CaPbTi2O6 (Amm2) (wavelength: 1064) was studied in crystal optics for second-harmonic generation (r2SCAN's bands, shifted to HSE06's gap), where its walk-off angle ρ for the best phase-matched direction at 1064 nm equals 1.8 °, its birefringence at a wavelength of 1064 nm equals 0.077 and its shortest wavelength generated by phase-matched frequency doubling equals 468 nm.